Calculated properties

Crystal & Symmetry & Method & Modulus of rigidity [GPa] & Elastic modulus [GPa] \\
\hline
K2P & R-3m & DFT-r2SCAN & 11 & 28 \\